Simulation summary

With r2SCAN+D3(BJ), we obtain for rutile TiO2 ((001) biaxial strain, ε = +1%) an energy relative to the unstrained structure of 2.481 meV atom⁻¹ and an avg. in-plane stress (+ = tension) of 3.793 GPa. With GLLB-SC, we obtain for Mo4Te7S (space group Cm) (-3% biaxial strain in the (001) plane) a calculated energy gap of 0.6 eV.